Simulation summary

## beta′-Mg₉Si₅, Ca_Mg (4-fold site), 1 in 18
r²SCAN results
DOS within ~0.4 eV of E_F: 0.067 states/eV per atom

## intermetallic ZrCuAl₂ (P4/mmm), v_Cu (q = 0), 32-atom cell
PBEsol results
DOS within ~0.4 eV of E_F: 0.436 states/eV per atom

## intermetallic Pd₃AgCu₂ (P3̄m1)
r²SCAN results
DOS within ~0.4 eV of E_F: 0.483 states/eV per atom

## BaPtZn3 (I4mm), Ag substituting for Zn (5-fold site), 1 in 15
HSE06 results
DOS within ~0.4 eV of E_F: 0.430 states/eV per atom

## magnesium lutetium germanide MgLu₂Ge₂ (P4/mbm)
r2SCAN+SOC results
DOS within ~0.4 eV of E_F: 0.250 states/eV per atom

## ruthenium nickel indium silicide RuNi₃InSi₇ (Cmc2₁), far pair
optPBE-vdW results
DOS within ~0.4 eV of E_F: 0.292 states/eV per atom

## MgTiRh4Zn2 (P4/mmm)
PBEsol results
DOS within ~0.4 eV of E_F: 0.434 states/eV per atom

## intermetallic Ca₂Pt₃Sn (R3̄m)
optB88-vdW results
DOS within ~0.4 eV of E_F: 0.447 states/eV per atom